Simulation summary

According to HSE06 ΔSCF on r²SCAN+rVV10 geometries, a surface N atom (bonded to 2 H and 2 Si; donating 2 H bonds to N; 1.4 Å below the adsorbate-free surface's top heavy atom) beside intact adsorbed TiI4 on β-Si3N4(0001) with 6.0 NH2 and 6.0 NH per nm² (coverage 0.67 per nm²) (remark: its lab check passed, but had no case like this; a bond of the surface opens) has a core-level N 1s binding energy (from the vacuum level of the adsorbate-free surface, calibrated to one measured line) of 403.12 eV and a core-level N 1s binding-energy shift (relative to the substrate's own line) of 2.69 eV.

According to r²SCAN ΔSCF on r²SCAN+rVV10 geometries, an N atom (in C8H22HfN3; bonded to 2 C and Hf; one of 2 alike) of the adsorbed product of the step O-Hf(NEt2)3* + NH3 → O-Hf(NH2)(NEt2)2* + HNEt2 (earlier: Hf(NEt2)4 binds at O-H and loses NEt2 as HNEt2) on (101) face of alpha-cristobalite SiO2 carrying 4.9 hydroxyls per square nanometre as single silanols (surface coverage 0.61 nm⁻²) (remark: its lab check passed, but had no case like this; the product may have lower forms) has a core-level N 1s binding energy (from the vacuum level of the adsorbate-free surface, calibrated to one measured line) of 402.69 eV.

At the PBEsol ΔSCF on r²SCAN+rVV10 geometries level, an N atom (bonded to 3 C, and to Hf of the surface) of intact adsorbed NMe3 on a-HfO2 with OH coverage of 6.7 nm⁻² (surface coverage 0.84 nm⁻²) (remark: its lab check passed, but had no case like this; one small patch, and a learned potential made the glass) shows a core-level N 1s binding energy (from the vacuum level of the adsorbate-free surface, calibrated to one measured line) of 404.73 eV.